Calculated properties

Crystal, Space group, System, Theory, Remark, Result
Mg5STe4, R3m, -, PET-MAD-S 1.6 (machine-learned potential), -, formation energy per atom -1.16 eV/atom
ordered Ga0.875Al0.125Sb, "R3m, No. 160", -, r²SCAN, -, mean atomic volume 28.9 Å³/atom
Cs2KTlCl6, "Fm-3m, No. 225", -, HSE06, -, computed E_g 3.76 eV
BeCd3TeS3, "R3m, No. 160", -, GAM, doubtful, static relative permittivity 11.5
GaAlO3, "R3m, No. 160", under 0.5 GPa pressure, r2SCAN+D3(BJ), doubtful: it relaxed to a cell whose proportions differ from the given one's by over 8%; without LO-TO splitting, top zone-centre optical mode 789 cm⁻¹
Ba2Ca2Ag4AsP3, Cm, -, PBEsol, -, mean atomic volume 22.8 Å³/atom
Sc6Al2BO, Fm-3m, -, r²SCAN, -, computed E_g 0.00 eV
ZnO, -, +1% axial strain along [1-100] at fixed cross-section, rigid-ion Morse (force field), -, lowest optical phonon frequency at Γ (imaginary shown as negative) 111.8 cm⁻¹
Ti2TaMo3, "Cmmm, No. 65", +2% [100] uniaxial strain, HSE06, -, computed E_g 0.00 eV
Cs2SnHgBr6, R-3, "+3.6% biaxial strain in the (0001) plane, other dimensions held", HSE06, -, "computed direct gap E_g,dir 1.762 eV; elastic strain energy 15.01 meV/atom; mean biaxial stress (tension positive) 1.599 GPa"
ZrTaPd10, C2/m, -, PET-OMat-S (machine-learned potential), -, lowest optical phonon frequency at Γ (imaginary shown as negative) 74.77 cm⁻¹
Nb3Ge5As, "C2, No. 5", -, r²SCAN, -, mean atomic volume 16.2 Å³/atom